DFT results

ScAgCuIn (space group F-43m, No. 216) / PBEsol / V/N: 17 Å3/atom
Zr2WRh (space group P4/mmm) / OFR2 / density of states N(E) averaged over approximately E_F ± 0.2 eV: 0.675 states/eV per atom / mean carrier speed at the Fermi energy: 3.761 10⁵ m/s
ZnPbHg2SeTe3 (space group Pmm2, No. 25), in the unit cell of ZnCdHg2SeTe3 / MACE-MPA-0 (machine-learned potential) (remark: without LO-TO splitting) / ω_max(Γ): 174 1/cm
Mg4NiZn3 (space group P4/mmm) / PBEsol / density of states N(E) averaged over approximately E_F ± 0.2 eV: 0.349 states/eV per atom
Cs2CdSeS (space group Ima2, No. 46) / MACE-MPA-0 (machine-learned potential) / bulk modulus: 19 GPa
CaNbO3 (space group R-3c, No. 167) / LDA / density of states N(E) averaged over approximately E_F ± 0.4 eV: 0.330 states/eV per atom / highest Γ-point phonon frequency of the simulation cell: 747.4 1/cm
Cr2Ir (space group Cmcm, No. 63) / r2SCAN / V/N: 13 Å3/atom
Na2PbGeTe3Se (space group Cm, No. 8) / r2SCAN (remark: doubtful) / mean electronic dielectric constant ε_∞: 9.162 / polarization-averaged long-wavelength refractive index: 3.027
ordered Mg0.5Cd0.5Se0.75S0.25 (space group Pmm2, No. 25) / r2SCAN / directionally averaged hole effective mass (harmonic mean): 0.599 m0 / highest Γ-point phonon frequency of the simulation cell: 259.9 1/cm / formation energy referenced to the Pmmn phases of MgCdS2 and MgCdSe2: 5.582 meV atom⁻¹
K3TaSe3S (space group Cm, No. 8) / r2SCAN+D3(BJ) / V/N: 32 Å3/atom
LaB2C2 (space group I4/mcm), on the lattice of YB2C2 / PBEsol / intrinsic resistivity at 300 K: 11 uOhm cm
YIn2Ga2 (space group I4/mmm, No. 139) / PBEsol / density: 6.543 g/cm3 / nearest-neighbor distance averaged over all atoms: 2.840 Å / unit-cell edge length a: 4.761 Å / c-axis length: 10.26 Å / mean In-site bond distance (CN = 5): 2.677 Å
CdAlB4 (space group P6/mmm, No. 191) / r2SCAN / density of states N(E) averaged over approximately E_F ± 0.2 eV: 0.142 states/eV per atom
MgSc2Hf (space group P4/mmm, No. 123) / r2SCAN / V/N: 23 Å3/atom
AgCuPS4 (space group I-4), -3% biaxial strain in the (001) plane / r2SCAN / unit-cell edge length a: 5.751 Å / c-axis length: 9.018 Å / density: 3.681 g/cm3 / nearest-neighbor distance averaged over all atoms: 2.144 Å / shortest center-to-vertex distance in the Ag coordination polyhedron: 2.503 Å / largest Ag–ligand distance in the first coordination shell: 2.503 Å
AlAuOSe (space group Cmme, No. 67) / rMS-RPBEl / density of states N(E) averaged over approximately E_F ± 0.2 eV: 0.140 states/eV per atom